CsRbAlInO4 (P2/m) | SevenNet-0 (machine-learned potential) | VRH shear modulus G 31.88 GPa | Young's modulus (Voigt–Reuss–Hill average) 85.79 GPa | Poisson's ratio νH in the Hill approximation 0.345 | longitudinal sound velocity vl (polycrystalline) 4.865 km s⁻¹ | transverse sound velocity vt of the polycrystalline aggregate 2.365 km s⁻¹ | Debye temperature from elastic wave velocities 317.7 K
Ca2MgTeO6 (C2/m) | PBEsol | VRH shear modulus G 68.13 GPa | Young's modulus (Voigt–Reuss–Hill average) 174.4 GPa | highest Γ-point phonon frequency of the simulation cell 736.8 cm^-1 | Poisson's ratio νH in the Hill approximation 0.280 | longitudinal sound velocity vl (polycrystalline) 6.923 km s⁻¹ | transverse sound velocity vt of the polycrystalline aggregate 3.828 km s⁻¹
Ag2MgSiTe4 (I-4, tetragonal) | PET-OMat-S (machine-learned potential) | VRH shear modulus G 14.47 GPa | Young's modulus (Voigt–Reuss–Hill average) 38.59 GPa | c11 51.42 GPa | c12 32.05 GPa | c13 32.56 GPa | c33 50.49 GPa
O8Pb3Sn (Pm, monoclinic) | SevenNet-0 (machine-learned potential) | VRH shear modulus G 32.55 GPa | Young's modulus (Voigt–Reuss–Hill average) 86.01 GPa | highest Γ-point phonon frequency of the simulation cell 539.0 cm^-1 | enthalpy of mixing ΔH_mix from the Pnma end members PbO2 and SnO2 9.853 meV/atom | Poisson's ratio νH in the Hill approximation 0.321 | longitudinal sound velocity vl (polycrystalline) 3.734 km s⁻¹
MnHfO3 (R-3) | PBEsol | VRH shear modulus G 45.97 GPa | Young's modulus (Voigt–Reuss–Hill average) 125.7 GPa | largest atomic spin magnetic moment 4.196 μ_B | Poisson's ratio νH in the Hill approximation 0.367 | longitudinal sound velocity vl (polycrystalline) 5.274 km s⁻¹
AuBa2N (R-3m, rhombohedral) | PET-MAD-S 1.6 (machine-learned potential) | VRH shear modulus G 12.22 GPa | Young's modulus (Voigt–Reuss–Hill average) 33.11 GPa | c11 50.60 GPa | c12 29.56 GPa | c13 28.70 GPa | c33 68.49 GPa
Eu2GeMg2Si (Pmc2_1, orthorhombic) | MACE-MPA-0 (machine-learned potential) | VRH shear modulus G 32.22 GPa | Young's modulus (Voigt–Reuss–Hill average) 78.09 GPa | Poisson's ratio νH in the Hill approximation 0.212 | longitudinal sound velocity vl (polycrystalline) 4.143 km s⁻¹ | transverse sound velocity vt of the polycrystalline aggregate 2.505 km s⁻¹ | Debye temperature from elastic wave velocities 284.1 K
AgCsRbSb (P2_1/m, monoclinic) | SevenNet-0+D3(BJ) (machine-learned potential) (remark: doubtful: it relaxed to a cell whose proportions differ from the given one's by over 8%) | VRH shear modulus G 7.03 GPa | Young's modulus (Voigt–Reuss–Hill average) 18.42 GPa | Poisson's ratio νH in the Hill approximation 0.309 | longitudinal sound velocity vl (polycrystalline) 2.293 km s⁻¹ | transverse sound velocity vt of the polycrystalline aggregate 1.205 km s⁻¹ | Debye temperature from elastic wave velocities 118.9 K
Br4CaI2Th (C2, monoclinic) | rVV10 | VRH shear modulus G 9.34 GPa | Young's modulus (Voigt–Reuss–Hill average) 23.77 GPa | highest Γ-point phonon frequency of the simulation cell 203.7 cm^-1 | enthalpy of mixing ΔH_mix from the C2/m end members CaThI6 and CaThBr6 -1.449 meV/atom | Poisson's ratio νH in the Hill approximation 0.272
HfSiW (Fmmm, orthorhombic) | PET-OMat-S (machine-learned potential) | VRH shear modulus G 102.8 GPa | Young's modulus (Voigt–Reuss–Hill average) 261.6 GPa | Poisson's ratio νH in the Hill approximation 0.273 | longitudinal sound velocity vl (polycrystalline) 4.971 km s⁻¹ | transverse sound velocity vt of the polycrystalline aggregate 2.778 km s⁻¹ | Debye temperature from elastic wave velocities 363.6 K
InO3Sc (R3c, rhombohedral) | PET-OMAD-S (machine-learned potential) | VRH shear modulus G 62.87 GPa | Young's modulus (Voigt–Reuss–Hill average) 167.6 GPa | c11 280.9 GPa | c12 148.7 GPa | c13 123.9 GPa | c33 191.0 GPa
AgBaCuGeSn (Imm2, orthorhombic) | r²SCAN (remark: doubtful: the cell is unstable against strain in DFT) | VRH shear modulus G 27.05 GPa | Young's modulus (Voigt–Reuss–Hill average) 70.86 GPa | Poisson's ratio νH in the Hill approximation 0.310 | longitudinal sound velocity vl (polycrystalline) 3.728 km s⁻¹ | transverse sound velocity vt of the polycrystalline aggregate 1.957 km s⁻¹ | Debye temperature from elastic wave velocities 227.5 K
MoNi2Pt (I-4m2, tetragonal) | SevenNet-0 (machine-learned potential) (remark: doubtful: it relaxed to a cell whose proportions differ from the given one's by over 8%) | VRH shear modulus G 40.92 GPa | Young's modulus (Voigt–Reuss–Hill average) 115.3 GPa | c11 235.8 GPa | c12 191.2 GPa | c13 200.7 GPa | c33 258.2 GPa
BaGa3Si (I4mm, tetragonal) | PET-MAD-S 1.6 (machine-learned potential) | VRH shear modulus G 26.90 GPa | Young's modulus (Voigt–Reuss–Hill average) 68.94 GPa | c11 71.16 GPa | c12 52.67 GPa | c13 33.68 GPa | c33 90.69 GPa
GaOSc3 (P6_3/mmc, hexagonal) | MACE-MPA-0 (machine-learned potential) | VRH shear modulus G 45.26 GPa | Young's modulus (Voigt–Reuss–Hill average) 116.5 GPa | c11 197.9 GPa | c12 48.50 GPa | c13 37.44 GPa | c33 177.2 GPa
MoP4TaTi2 (Pmm2, orthorhombic) | PET-OMat-S (machine-learned potential) | VRH shear modulus G 96.16 GPa | Young's modulus (Voigt–Reuss–Hill average) 239.7 GPa | Poisson's ratio νH in the Hill approximation 0.246 | longitudinal sound velocity vl (polycrystalline) 6.511 km s⁻¹ | transverse sound velocity vt of the polycrystalline aggregate 3.777 km s⁻¹ | Debye temperature from elastic wave velocities 502.8 K